DFT results

* CuKO in No. 139, -1.5% equibiaxial strain in (001): hybrid DFT (HSE06) strain normal to the (001) plane 0.888 %
* NiTa3 in No. 123: rev-vdW-DF2 (remark: doubtful) density of states within about 0.2 eV of the Fermi level 0.964 states/eV per atom, mean Fermi velocity 2.861 10⁵ m/s
* Sc3WO in Pm-3m: N12-SX density of states within about 0.2 eV of the Fermi level 0.528 states/eV per atom
* C4Co4Lu3Y in No. 121: BEEF-vdW net moment 0.15 μB/atom
* Ga3RuZn2 in No. 166: DFT (PBEsol) (remark: without LO-TO splitting) top optical phonon 357 cm-1
* CN3Ta3Ti in No. 6: hybrid DFT (HSE06) density of states within about 0.2 eV of the Fermi level 0.410 states/eV per atom
* ZrTi2CuGa2 in I4/mmm: DFT (r2SCAN) lowest optical phonon at the zone centre (negative if imaginary) 86.73 cm⁻¹
* In2P4SnZn in No. 121: r2SCAN+rVV10 energy of formation -0.30 eV/atom
* Rb3OI in Pm-3m: SevenNet-0 (machine-learned potential) bulk modulus 13 GPa
* GeMnRhTi in No. 216: DFT-LDA (remark: without LO-TO splitting) top optical phonon 267 cm-1
* Cd2HgSeTe2 in No. 8: DFT (PBEsol) (remark: without LO-TO splitting) top optical phonon 176 cm-1
* BrCl3CsMgRb in No. 107, +2% equibiaxial strain in (001): hybrid DFT (HSE06) volume 32.9 Å³/atom